## thermal ALD of Ru on Ru(0001) from Ru(PhEt)(chd), then chd, doses: 10 Pa for 2 s then 100 Pa for 10 s, with 5 s purges, PhEt: ethylbenzene, chd: 1,3-cyclohexadiene
a mean-field microkinetic model on rev-vdW-DF2 (worse than guessing on published processes) results
remark: this model missed its lab check; the model has no sink for the precursor's carbon, so any that stays limits growth; rests on which adsorbates are assumed to crowd each other; the precursor may go on decomposing, so the real window may end far lower; the film may be impure; by-products leave only because the model's crowding weakens their binding
lowest temperature of the ALD window (scanned from 50 to 400 °C): 50 °C

## thermally driven Mo ALD on Mo(321) with a dose of Mo(N(CH3)2)4 followed by a dose of O2, doses: 10 Pa for 2 s then 100 Pa for 10 s, with 5 s purges
a mean-field microkinetic model on rev-vdW-DF2 (worse than guessing on published processes) results
remark: this model missed its lab check; every site acts as a step edge in the model; the model has no sink for the precursor's carbon, so any that stays limits growth; saturation is unsure, as dense layers rebuild the surface; rests on which adsorbates are assumed to crowd each other; the precursor may go on decomposing, so the real window may end far lower; the film may be impure
lowest temperature of the ALD window (scanned from 50 to 400 °C): 350 °C

## thermal-mode ALD Rh on Rh(111) (precursor: RhF6, co-reactant: N2H4), doses: 10 Pa for 2 s then 100 Pa for 10 s, with 5 s purges
a mean-field microkinetic model on r²SCAN+rVV10//rev-vdW-DF2 (worse than guessing on published processes) results
remark: this model missed its lab check; saturation is unsure, as dense layers rebuild the surface; the slab's lower magnetic state isn't used; the window has gaps
lowest temperature of the ALD window (scanned from 50 to 400 °C): 125 °C
highest temperature of the ALD window (scanned from 50 to 400 °C): 400 °C

## thermal-mode ALD Ir on Ir(111) (precursor: IrH(PF3)4, co-reactant: O2), doses: 10 Pa for 2 s then 100 Pa for 10 s, with 5 s purges
a mean-field microkinetic model on optB88-vdW//rev-vdW-DF2 (worse than guessing on published processes) results
remark: this model missed its lab check
lowest temperature of the ALD window (scanned from 50 to 400 °C): 50 °C